Calculated properties

r²SCAN predicts that cubic NbRhPb [F-43m] (remark: doubtful) has a hole mass (harmonic mean over directions) of 0.449 m_e.
GGA-PBEsol gives monoclinic ordered ZnS0.8Se0.2 [Cm] a hole mass (harmonic mean over directions) of 0.351 m_e.
GGA-PBEsol predicts that tetragonal ordered Mg0.5Cd0.25Zn0.25O [P4mm] has a hole mass (harmonic mean over directions) of 0.637 m_e, a shear modulus (Hill average) of 68.76 GPa, a Young's modulus (Hill average) of 179.7 GPa, an elastic constant C11 of 272.7 GPa and an elastic constant C12 of 91.29 GPa.
r2SCAN+rVV10 gives Sn2Ge2STeSe2 [Pm] a hole mass (harmonic mean over directions) of 1.355 m_e, a highest zone-centre vibration of the computed cell of 258.1 cm⁻¹ and an energy of mixing from Sn2Ge2SSe3 and Sn2Ge2STe3 in the Pm structure of -0.699 meV/atom.
LDA (VWN) predicts that Pb3S2Se [C2/c] (remark: doubtful: the gap is so narrow that the bands may be inverted) has a hole mass (harmonic mean over directions) of 0.118 m_e.
GGA-PBEsol gives rhombohedral YCd2AsO6 [R3] a hole mass (harmonic mean over directions) of 2.678 m_e, a shear modulus (Hill average) of 71.43 GPa, a Young's modulus (Hill average) of 186.2 GPa, an elastic constant C11 of 298.8 GPa and an elastic constant C12 of 135.6 GPa.
BEEF-vdW gives rhombohedral CdGeO3 (cadmium metagermanate) [R-3c] a hole mass (harmonic mean over directions) of 2.091 m_e.
r²SCAN gives CaRhO6I [P312] (remark: doubtful) a hole mass (harmonic mean over directions) of 2.906 m_e.
r²SCAN gives hexagonal Sc2TeSeH2 [P-6m2] a hole mass (harmonic mean over directions) of 0.147 m_e.
GGA-PBEsol predicts that monoclinic Rb2HfCl2I4 [C2/m] (remark: doubtful) has a hole mass (harmonic mean over directions) of 1.166 m_e.
LDA gives CdPtH6 [R-3] a hole mass (harmonic mean over directions) of 0.381 m_e.
r2SCAN+D4 predicts that rhombohedral CsBa2TlI6 [R3] has a hole mass (harmonic mean over directions) of 2.766 m_e.
r²SCAN predicts that tetragonal BaCaBiF [P4/nmm] (remark: doubtful) has a hole mass (harmonic mean over directions) of 0.939 m_e.
r²SCAN predicts that tetragonal LiAlSe2 (lithium aluminum selenide) [P-4m2] (remark: doubtful) has a hole mass (harmonic mean over directions) of 1.023 m_e.
SCAN+rVV10 predicts that LuTaO4 [I-4m2] has a hole mass (harmonic mean over directions) of 2.522 m_e.
r²SCAN gives cubic ZrIrSb [F-43m] a hole mass (harmonic mean over directions) of 0.338 m_e.
r²SCAN gives triclinic ordered Zn0.75Cd0.25AsP [P1] a hole mass (harmonic mean over directions) of 0.242 m_e, a highest zone-centre vibration of the computed cell of 381.9 cm⁻¹ and an energy of mixing from CdAsP and ZnAsP in the I212121 structure of 5.351 meV/atom.
r²SCAN gives RbCuS [Cmcm] (remark: doubtful) a hole mass (harmonic mean over directions) of 1.302 m_e.
SCAN predicts that CdAl4As4S [R3m] has a hole mass (harmonic mean over directions) of 0.316 m_e.
AM05 predicts that rhombohedral SrSb2Sc2O7 [R32] has a hole mass (harmonic mean over directions) of 1.644 m_e.
MS1 predicts that tetragonal RbAlO2 (rubidium aluminate) [I-42d] has a hole mass (harmonic mean over directions) of 1.872 m_e.
SCAN+rVV10 predicts that triclinic ordered BaSrTiSe2.5S1.5 [P1] (remark: doubtful) has a hole mass (harmonic mean over directions) of 1.293 m_e.
r²SCAN gives monoclinic K2AcLaTe4 [P2/m] a hole mass (harmonic mean over directions) of 0.519 m_e.
r²SCAN predicts that tetragonal NaAuAl2Se4 [I-4] has a hole mass (harmonic mean over directions) of 1.462 m_e and a highest zone-centre vibration of the computed cell of 362.9 cm⁻¹.